Calculated properties

We ran DD-r2SCANH with spin-orbit coupling on SnSeS (space group P21/c) and found that its smallest vertical gap relative to the band gap Eg, both from DD-r2SCANH is 0.00 eV.
When SiNCl (space group Pca2_1) is calculated with DD-r2SCANH, the smallest vertical gap relative to the band gap Eg, both from DD-r2SCANH is 0.00 eV.
When Mg2Ga2S5 (space group P-3m1) is calculated with DD-r2SCANH with spin-orbit coupling, the smallest vertical gap relative to the band gap Eg, both from DD-r2SCANH is 0.00 eV.
When scandium selenite (space group P6_3/m) is calculated with DD-r2SCANH with spin-orbit coupling, the smallest vertical gap relative to the band gap Eg, both from DD-r2SCANH is 0.11 eV.
We ran DD-r2SCANH with spin-orbit coupling on NbSbO5 (space group C2/c) and found that its smallest vertical gap relative to the band gap Eg, both from DD-r2SCANH is 0.37 eV.
When SnZnMgO4 (space group Imma) is calculated with DD-r2SCANH with spin-orbit coupling, the smallest vertical gap relative to the band gap Eg, both from DD-r2SCANH is 0.00 eV.
We ran DD-r2SCANH with spin-orbit coupling on zinc-blende beryllium polonide and found that its smallest vertical gap relative to the band gap Eg, both from DD-r2SCANH is 0.27 eV.
We ran DD-r2SCANH with spin-orbit coupling on ThSiO4 (space group I41/amd) and found that its smallest vertical gap relative to the band gap Eg, both from DD-r2SCANH is 0.12 eV.
We ran DD-r2SCANH with spin-orbit coupling on GaCd2CuTe4 (space group I-42m) and found that its smallest vertical gap relative to the band gap Eg, both from DD-r2SCANH is 0.00 eV.
When barium tetragermanate (space group P321) is calculated with DD-r2SCANH with spin-orbit coupling, the smallest vertical gap relative to the band gap Eg, both from DD-r2SCANH is 0.00 eV.
When silver tellurite (space group P2_1/c) is calculated with DD-r2SCANH with spin-orbit coupling, the smallest vertical gap relative to the band gap Eg, both from DD-r2SCANH is 0.17 eV.
When Sb3AsS6 (space group Pmn2_1) is calculated with DD-r2SCANH with spin-orbit coupling, the smallest vertical gap relative to the band gap Eg, both from DD-r2SCANH is 0.02 eV.
We ran DD-r2SCANH with spin-orbit coupling on GaTiTaO6 (space group P42nm) and found that its smallest vertical gap relative to the band gap Eg, both from DD-r2SCANH is 0.00 eV.
When V3AgO8 (space group P2_1/m) is calculated with DD-r2SCANH with spin-orbit coupling, the smallest vertical gap relative to the band gap Eg, both from DD-r2SCANH is 0.04 eV.
When In3AsS6 (space group P-1) is calculated with DD-r2SCANH with spin-orbit coupling, the smallest vertical gap relative to the band gap Eg, both from DD-r2SCANH is 0.38 eV.
When Mg4Sb2O9 (space group P-3c1) is calculated with DD-r2SCANH with spin-orbit coupling, the smallest vertical gap relative to the band gap Eg, both from DD-r2SCANH is 0.00 eV.